Simulation summary

[PBEsol] La5GeSe4 (I4/m, no. 87), neutral Ge_{Se}, 30-site supercell, all Δμ = 0 relative to the elemental phases: ΔEf = 2.24 eV
[r2SCAN] MgLaAu4Zn2 (R-3m, no. 166), neutral V_{La}, 32-site supercell, all Δμ = 0 relative to the elemental phases: ΔEf = 4.43 eV